When the complex formed by aluminum incorporated on the hafnium sublattice and tungsten incorporated on the hafnium sublattice in baddeleyite-type hafnia (charge -2, spin 3/2, about C1 symmetry, nucleus: O with 3 Hf at 2.07 to 2.12 Å, 2.8 Å from the atom with the most spin) is calculated with DD-PBE0 on HSE06 geometries, the isotropic part of the ¹⁷O hyperfine tensor is -11.5 MHz, the axial component of the ¹⁷O hyperfine tensor, (A∥ − A$_{iso}$)/2 is -1.61 MHz, the nuclear quadrupole coupling constant of ¹⁷O is 1.93 MHz and the spin density integrated over the atom's Voronoi cell is 0.051 electrons.
We ran PBEsol on HSE06 geometries on the complex formed by yttrium incorporated on the aluminum sublattice and zirconium incorporated on the aluminum sublattice in alpha-aluminum oxide (charge 0, spin 1/2, about C3 symmetry, nucleus: O with 3 Al at 1.81 to 1.96 Å and 1 Y at 2.08 Å, 4.07 Å from the atom with the most spin, mean of 3 alike) and found that its isotropic part of the ¹⁷O hyperfine tensor is -1.43 MHz, its axial component of the ¹⁷O hyperfine tensor, (A∥ − A$_{iso}$)/2 is -0.84 MHz, its nuclear quadrupole coupling constant of ¹⁷O is 3.22 MHz and its spin density integrated over the atom's Voronoi cell is 0.007 electrons.
We ran HSE06 on the complex formed by aluminum incorporated on the zirconium sublattice and lanthanum incorporated on the hafnium sublattice in ordered Hf$_{0.5}$Zr$_{0.5}$O$_2$ (Pc) (polar orthorhombic phase, Hf and Zr in alternate (001) planes, charge -1, spin 1/2, about C1 symmetry, nucleus: O with 2 Hf at 2.04 to 2.14 Å and 1 Zr at 2.16 Å, 4.6 Å from the atom with the most spin) (remark: this charge is never the stable one) and found that its isotropic part of the ¹⁷O hyperfine tensor is -4.67 MHz, its axial component of the ¹⁷O hyperfine tensor, (A∥ − A$_{iso}$)/2 is -4.70 MHz, its nuclear quadrupole coupling constant of ¹⁷O is 1.61 MHz, its EFG asymmetry parameter η is 0.58, its spin density integrated over the atom's Voronoi cell is 0.026 electrons and its spin-up minus spin-down s occupation in the atom's PAW sphere is 0.001 electrons.
When the complex formed by nitrogen incorporated on the oxygen sublattice and interstitial lithium in beta-gallium(III) oxide (charge +1, spin 1/2, on the O site with 3 Ga at a mean 1.87 Å, about C1 symmetry, nucleus: O with 3 Ga at 1.81 to 1.94 Å, 2.94 Å from the atom with the most spin) is calculated with r2SCAN on HSE06 geometries (remark: in a test radical the isotropic part was over 25% off the all-electron value), the isotropic part of the ¹⁷O hyperfine tensor is -5.84 MHz and the axial component of the ¹⁷O hyperfine tensor, (A∥ − A$_{iso}$)/2 is -5.09 MHz.